Formula; Symmetry; Method; Birefringence δ; Index of refraction
rhombohedral Ba2LaSbO6; R-3; HSE06, of the electrons alone, at long wavelengths; 0.019; 1.960
rhombohedral caesium germanium iodide; -; r2SCAN, of the electrons alone, at long wavelengths; 0.021; 2.611
trigonal bismuth tellurium iodide; P3m1; r2SCAN, of the electrons alone; 0.767; 3.235
Cs2HfO3; Cmcm; r2SCAN, of the electrons alone, at long wavelengths; 0.052; 1.824